{"compound": "Si", "system": "Al_{Si}-C_{i} complex, charge state 0, C_2v symmetry", "method": "RPBE at r2SCAN's lattice", "mean C–Si distance over 2 neighbors of the defect C atom in a 64-site cell with one k-point [Å]": 1.813, "Al-C bond distance at the defect in the 64-site cell with one k-point [Å]": 1.891}